DFT (PBEsol) run on orthorhombic PbHf2GeO8 in Cmm2 finished: volume = 12.1 Å³ per atom